According to r2SCAN shifted to the HSE06 gap, K$_{4}$La$_{3}$BiO$_{8}$ (space group R$\bar{3}$m) has a refractive index perpendicular to the c axis at 589 nm of 2.06 and a refractive index for 589 nm light polarised parallel to the c-axis of 1.92. At the r2SCAN level, HfNiPtAl (space group F$\bar{4}$3m) shows an ε$_{2}$ at 3 eV excluding the intraband (Drude) term of 12 and an ε$_{2}$ at 5 eV excluding the intraband (Drude) term of 12. According to r2SCAN, MnPt4Zn5 (space group Pmma) has a volume per atom of 14.2 Å³/atom. At the r2SCAN level, cubic Laves phase NpIr$_{2}$ shows an ε$_{2}$ at 0.5 eV excluding the intraband (Drude) term of 96, an ε$_{2}$ at 0.75 eV excluding the intraband (Drude) term of 73, an ε$_{2}$ at 1 eV excluding the intraband (Drude) term of 53, an ε$_{2}$ at 1.25 eV excluding the intraband (Drude) term of 46, an ε$_{2}$ at 1.5 eV excluding the intraband (Drude) term of 38 and an ε$_{2}$ at 2 eV excluding the intraband (Drude) term of 33.